According to r²SCAN, SrO2 (space group #63) has a relative permittivity ε_r (electronic contribution, averaged over directions) of 2.665 and an isotropically averaged refractive index n(λ → ∞) of 1.632.
According to r²SCAN, In2ZrF6 (space group #12) (ε_[100] = -1%, uniaxial) (remark: doubtful: the cell may not be fully relaxed) has a relative permittivity ε_r (electronic contribution, averaged over directions) of 3.194.
According to PET-OMat-S (machine-learned potential), PbZn3TeSSe2 (space group #8) has a formation energy of -0.53 eV atom⁻¹.
At the r2SCAN+D3(BJ)-ATM level, CsRbHfCl6 (space group #216) shows a maximum zone-centre vibrational frequency of the computational cell of 332.6 cm⁻¹ and a Rb2HfCl6–Cs2HfCl6 mixing energy (R-3 endmembers as reference) of 2.522 meV atom⁻¹.